Computed values

| crystal | space group | system | functional | remark | result |
|---|---|---|---|---|---|
| O penetration into Pt(111) | - | weakest-bound O_ads of 5 per cell (10.6 atoms nm⁻²), starting in the first 2.15 Å below the surface and ending 2.15–4.3 Å below it, both at minimum-energy sites, coadsorbates staying on the surface | rev-vdW-DF2 + harmonic transition-state theory | not checked against measurements; the layer reconstructs the surface, and other reconstructions may be lower; the saddle leads to a state with a displaced host atom | log₁₀[k(200 °C)/s⁻¹] 4.0; log₁₀[k(300 °C)/s⁻¹] 5.6; log₁₀[k(400 °C)/s⁻¹] 6.7 |
| tetragonal SrTiO₃(001) exposing a bare TiO₂ surface plane | - | etch step PF3(g) → F (on 1 Ti) + PF2 (on 1 O and 1 Ti) (PF3 breaking its P-F bond), 1.21 nm² supercell | r2SCAN+rVV10 | not checked against measurements | adsorption energy E_ads prior to reaction, with negative values for exothermic adsorption -0.65 eV; E(product) − E(separated reactants) -2.17 eV |
| Si₃N₄/GaN(11̄00) interface with a nearby nitrogen vacancy | - | 3.5 Å from interface 2 in a-Si₃N₄, coordinated by 3 Si | TASK | one site in one model; one charge is only metastable; the same calculation in HSE06 missed its lab check | Fermi level position above the GaN VBM where the stable charge state changes between +1 and 0 3.23 eV |
| bilayer MoSSe along the AbA BcB → AbA CaC sliding path (bottom layer S-Mo-Se, top layer Se-Mo-S, read upward) | - | P⊥ = 2 GPa, sites bottom → top, anions uppercase | DFT-LDA | not checked against measurements | Frenkel-Kontorova shear soliton energy 1.349 eV/nm; Frenkel-Kontorova tensile soliton energy 2.156 eV/nm; tensile domain-wall width w from the Frenkel-Kontorova (FK) model 4.42 nm |
| Mo dopant at the coincident-lattice interphase boundary between Ir(111) and body-centred cubic Ta(110) | - | most compressed Ir site, 0.77 nm² per solute atom, 6:5 surface-cell supercell match, 19.5° in-plane twist, strain of 0.8% and -1.3% applied to Ta | r2SCAN meta-GGA | not checked against measurements; an idealized interface, with no sites tried inside the Ta | impurity segregation energy with respect to the substitutional position in bulk Ir (negative = attractive) 0.15 eV |
| amorphous gallium-zinc oxide (1:2 Ga:Zn) | - | Zn atom (bonded to 4 O and 1 H; to 4 O without the defect; 1.97 Å from the defect) at interstitial H (charge -1; as H on metal; nearest metals Zn at 1.6 Å, Zn at 2.0 Å, Zn at 2.4 Å, Ga at 2.5 Å and Ga at 2.9 Å) | r2SCAN meta-GGA | such values missed their lab check; a learned potential made the glass; usually not the lowest form at this charge; includes a lasting rearrangement of the glass | ⁶⁷Zn NMR quadrupolar coupling parameter C_Q -25.9 MHz; quadrupolar asymmetry parameter ηQ 0.71 |
| wurtzite AlN | P63mc | Ca on Al's site next to a vacancy of N, charge +1, spin 1/2, about Cs symmetry, nucleus: Al with 4 N at 1.87 to 1.93 Å, 2.97 Å from the atom with the most spin, mean of 2 alike | HSE06 hybrid DFT | - | Voronoi spin population of the atom 0.003 electrons; s-orbital spin population in the atom's PAW sphere 0.001 electrons; p contribution to the site's PAW-sphere spin magnetisation 0.001 electrons |
| Si(001)-(2×1) with all other surface sites capped by H | - | reaction GeCl4(g) → GeCl3* + Cl* (dissociative adsorption) at neighbouring atoms of two dimers in one row (bare Si and bare Si), 2.36 nm² supercell | rev-vdW-DF2//r2SCAN+rVV10 | r2SCAN+rVV10 missed its lab check on barriers; a lower path may exist | activation energy from the adsorbed state 0.06 eV; saddle-point energy relative to the separated reactants -0.33 eV; backward reaction barrier 3.00 eV; ΔE‡_overall, largest rise from any state to a subsequent one 0.06 eV |